formula & symmetry & theory & energy of a P21/c structure above this one [eV/atom] \\
\hline
beta-RuP$_{4}$ & P$\bar{1}$, triclinic & rev-vdW-DF2 & 0.014 \\